First-principles data

Task: estimate the r²SCAN+rVV10 result for the reaction [C7H5O2]* + HfCl4 → Cl* + [C7H5O2]HfCl3* at a full inhibitor layer of benzoic acid (bound by PhCOOH + OH* → C7H5O2* + H2O; 5.0 per nm²), less one molecule per cell, on a-HfO2 with an OH site density of 6.7 sites/nm² (A = 1.19 nm² per cell) (remark: an unconfirmed saddle; one patch of a glass that a learned potential made).
Answer: shorter reacting Hf-O distance at the transition state 2.76 Å, max of the two reacting Hf-O distances at the TS 2.81 Å, shorter reacting Cl-Hf distance at the transition state 2.51 Å and max of the two reacting Cl-Hf distances at the TS 2.83 Å

Task: estimate the rev-vdW-DF2//r²SCAN+rVV10 result for (cyclopentadienyl)tris(dimethylamido)hafnium adsorbed on a full inhibitor layer of octylphosphonic acid (bound by OctPO3H2 + OH* → PC8H18O3* + H2O; 4.1 per nm²) on a-SiO2 with an OH site density of 4.1 sites/nm² (A = 1.45 nm² per cell) (remark: not checked against measurements; one patch of a glass that a learned potential made; the slab has a lower form).
Answer: E_ads of the molecule (negative = bound) -0.63 eV

Q: What does transition-state theory on optB88-vdW//r²SCAN+rVV10 give for the reaction [C4H9S]* + GaMe3 → Me* + [C4H9S]GaMe2 (GaMe3 = trimethylgallium) at a full inhibitor layer of butanethiol (bound by BuSH → C4H9S* + ½ H2; 5.6 per nm²) on bare TiN(100) surface (1.78 nm² periodic slab, gas held at 10 Pa) (remark: not checked against measurements; in the adsorbed product the ligand only bridges to the surface; the reference layer relaxed to a lower form; the separated products may be too high; with estimated vibrations)?
A: The kB T² d ln k_des/dT for the gaseous product at 250 °C is 1.21 eV and the common logarithm of k_des in s⁻¹ for the volatile product at 250 °C is 8.8.

Task: estimate the transition-state theory on optB88-vdW//r²SCAN+rVV10 result for MoO2Cl2 adsorbed on a full inhibitor layer of (dimethylamino)trimethylsilane (bound by SiMe3(NMe2) → SiC3H9* + C2H6N*; 1.2 per nm²) on W(110), with half a layer of O in threefold hollows (2×1) (1.70 nm² cell) (remark: not checked against measurements; with estimated vibrations).
Answer: Arrhenius activation energy for molecular desorption (400 °C) 1.77 eV, log10 k_des (k_des in s⁻¹) for desorption of the intact molecule at 250 °C 1.2, log10 k_des (k_des in s⁻¹) for desorption of the intact molecule at 400 °C 5.0 and log10 k_des (k_des in s⁻¹) for desorption of the intact molecule at 550 °C 7.4